- lithium tin trichloride (R3c): r²SCAN+rVV10 E_f -1.6 eV/atom
- alpha-strontium orthophosphate: HSE06 E_f -3.0 eV/atom [measured: formation enthalpy = -985.4 kcal/mol (298 K)]
- Sc2MgH2 (I4/mmm): r2SCAN E_f -0.5 eV/atom
- BiInO2 (R-3m), spin polarization neglected: r²SCAN+rVV10 E_f -1.2 eV/atom
- monoclinic double perovskite strontium cobalt tungstate: r²SCAN+U E_f -2.6 eV/atom
- Ca3Mn2O7 (I4/mmm): r2SCAN E_f -2.7 eV/atom
- C5A3 (pentacalcium trialuminate): r2SCAN E_f -3.3 eV/atom
- rocksalt lithium chloride: r²SCAN+rVV10 E_f -2.1 eV/atom [measured: formation enthalpy = -97.7 kcal/mol, or -2.12 eV/atom (single crystal, 298 K)]
- K2LiMnH6 (P-3m1): r2SCAN E_f -0.3 eV/atom
- Tl2Ag2GeTe4 (P2/c): vdW-DF-cx E_f -0.1 eV/atom
- Ce2Ru2Sn (Cmmm): r2SCAN E_f -0.6 eV/atom
- CdCsLuTe3 (Cmcm): HSE06 E_f -1.2 eV/atom
- Mn2Se3 (C2/m): r²SCAN+rVV10 E_f -0.8 eV/atom
- GeK2O6Te (R3): r2SCAN E_f -1.7 eV/atom
- LaRhSb (Pnma): r2SCAN E_f -1.1 eV/atom
- Cd2SeTe3Zn2 (C2): r²SCAN+rVV10 E_f -0.6 eV/atom
- LiPN2 (I-42d): r2SCAN E_f -1.0 eV/atom
- defect chalcopyrite cadmium gallium selenide: r²SCAN+rVV10 E_f -0.7 eV/atom
- Fe3O8 (R-3m): HSE06 E_f -0.8 eV/atom
- Bi2Cu2O4Se2Y (I4/mmm): r²SCAN+rVV10 E_f -1.6 eV/atom
- AlCuSeTe (I212121): r²SCAN+rVV10 E_f -0.5 eV/atom
- anti-Ruddlesden-Popper Ca4OP2: r2SCAN E_f -1.9 eV/atom
- Al6FeRh5 (Immm): r2SCAN E_f -1.0 eV/atom
- MnRu3 (P63/mmc): r2SCAN E_f 0.0 eV/atom
- Sr2SnS5 (P21212): HSE06 E_f -1.3 eV/atom
- AsGePZn (I212121): r²SCAN+rVV10 E_f -0.2 eV/atom
- CaO4Ru (P-1): r2SCAN E_f -1.8 eV/atom
- Ca2BeSi2O7 (P-421m): r2SCAN E_f -3.2 eV/atom
- Na2InCl5 (Cmcm): r²SCAN+rVV10 E_f -1.8 eV/atom
- MnO6SnSr2 (Fm-3m): r²SCANh E_f -2.5 eV/atom
- Cl6Cs2Ta (Fm-3m): r2SCAN E_f -2.0 eV/atom [measured: formation enthalpy = -1711 kJ/mol (single crystal, 298 K)]
- CrOs3 (P63/mmc): r2SCAN E_f 0.1 eV/atom